DFT results

crystal	symmetry	system	functional	strain-induced change in total energy [meV/atom]	uniaxial stress (tension positive) [GPa]
gallium tantalate (GaTaO4)	Cmmm, #65	uniaxial ε_[100] = +3%, ε⊥ = 0	DFT (PBEsol)	15.77	15.36